DFT (PBE) predicts that a (0001) film of Ni (approx. thickness 8 Å, Cu instead of the outermost Ni) has an E_vac − EF of 4.97 eV.
r2SCAN meta-GGA gives the (100) Cu2Ni surface (#71) (3.7 Å thick) (remark: doubtful) a mean density of states in a window of roughly ±0.2 eV centred on EF of 0.797 states/eV per atom.
HSE06+D3(BJ) predicts that Ga4AsPSb2 (Pm) has a calculated widest band gap in the vicinity of the Fermi level of 0.726 eV and a calculated energy gap between occupied and unoccupied states of 0.726 eV.
DFT (PBEsol) gives the (100) surface of TaWN2 (Pmn21) (9.2 Å film) a mean nearest-neighbor separation of 1.970 angstrom, an extent of the slab's atomic coordinates along the surface normal of 7.929 angstrom and a separation of the closest pair of atoms of 1.895 angstrom.
PET-MAD-S 1.6 (machine-learned potential) predicts that CrSi2-type NbGe2 has an average volume per atom of 16.1 Å^3/atom.
DFT (PBEsol) predicts that the (100) Pb3Sr2 surface (#127) (16.9 Å thick) (remark: doubtful: it includes the strain energy of another functional's geometry) has a surface energy of 0.59 J/m2.
r2SCAN meta-GGA predicts that a neutral missing Ge atom in ordered Ge0.5Sn0.5O2 (#65) (24-atom supercell) has a total spin moment per cell of 4 μ_B and a maximum spin magnetic moment on a single atom of 0.517 μ_B.
r2SCAN meta-GGA predicts that Pd3NiFe4B8 (#8) has an average volume per atom of 8.7 Å^3/atom.
DFT (PBE) gives ordered Sn0.375Si0.125Ge0.5 (#146) an E_f of 0.18 eV atom⁻¹.
r2SCAN meta-GGA gives Co2FeMn (#99) a calculated E_gap of 0.00 eV.
DFT (PBE) predicts that the (010) SnGe2C3 surface (#44) (slab thickness 10.0 Å, H-passivated) has an ionisation energy of 4.29 eV.
vdW-DF-C09 gives a neutral Ta-on-Te antisite defect (next to 3 Ta) in TaTiTe4 (#164) (24-atom supercell, referenced to the pure elements) (remark: doubtful: it includes the strain energy of another functional's geometry) an energy of formation of 2.65 eV.